First-principles data

Task: estimate the PBEsol ΔSCF on r2SCAN+rVV10 geometries result for a surface Co atom (bonded to 9 Co, and to O of the adsorbate; 0.2 Å above the adsorbate-free surface's top heavy atom) beside intact adsorbed MeSO3H on bare Co(0001) slab (adsorbed at an areal density of 1.19/nm²) (remark: its lab check passed, but had no case like this; at best metastable, as a reacted form is lower; about the mean of a spin-split line).
Answer: ΔBE(Co 2p3/2) vs. the substrate peak -0.16 eV